DFT results

| Crystal | Symmetry | System | Method | Remark | Result |
|---|---|---|---|---|---|
| ordered Hf0.5Zr0.5O2 | #7 | V_O-Sc_Hf, on the O site with 2 Hf + 2 Zr neighbours at a mean 2.19 Å, net spin 1 μB at charge 0 and 0 μB at charge -1, in a metastable form at charge 0 | HISS | the host also self-traps holes; such values missed their lab check | emission bandwidth at 0 K for hole capture by a center of charge -1 0.51 eV |
| 4H-SiC | P63mc | C on Si's site next to a vacancy of Si, on the hexagonal site of Si and the quasi-cubic site of Si, net spin 3 μB at charge -1 and 2 μB at charge -2 | HISS | the spin is unsure; such values missed their lab check | 0 K emission peak width (FWHM) for capture of a CBM electron by the -1 charge state 0.41 eV; emission bandwidth at 0 K for hole capture by a center of charge -2 0.41 eV |
| silicon | - | Cr_i-Al_Si, net spin 4 μB at charge +1 and 5 μB at charge 0 | DFT-HSE06 | such values missed their lab check | 0 K emission peak width (FWHM) for capture of a CBM electron by the +1 charge state 0.10 eV |
| aluminum nitride | - | Ta_Al, net spin 0 μB at charge +2 and 1 μB at charge +1 | HISS | such values missed their lab check | 0 K emission peak width (FWHM) for capture of a CBM electron by the +2 charge state 0.50 eV; emission bandwidth at 0 K for hole capture by a center of charge +1 0.53 eV |
| rutile TiO2 | P42/mnm | vanadium (V, which isn't a vacancy) on Ti's site, net spin 1 μB at charge 0 and 2 μB at charge -1 | DD-r2SCAN | depends on the cell's size; the host also self-traps holes; such values missed their lab check | emission bandwidth at 0 K for hole capture by a center of charge -1 0.44 eV |
| monoclinic HfO2 | P21/c | Ti on Hf's site next to a vacancy of O, on the O site with 3 Hf neighbours at a mean 2.08 Å, net spin 0 μB at charge +2 and 1 μB at charge +1 | HISS | such values missed their lab check | 0 K emission peak width (FWHM) for capture of a CBM electron by the +2 charge state 0.61 eV |
| β-gallium oxide | #12 | H_i-V_Ga, on the Ga site with 4 O neighbours at a mean 1.84 Å, net spin 1 μB at charge -1 and 0 μB at charge -2, in a metastable form at charge -2 | DFT-HSE06 | the host also self-traps holes; such values missed their lab check | emission bandwidth at 0 K for hole capture by a center of charge -2 0.55 eV |
| hexagonal lanthanum oxide | #164 | Ni_La, net spin 5 μB at charge +2 and 4 μB at charge +1 | HISS | the same atoms are lower as another defect; the spin is unsure; such values missed their lab check | 0 K emission peak width (FWHM) for capture of a CBM electron by the +2 charge state 0.48 eV |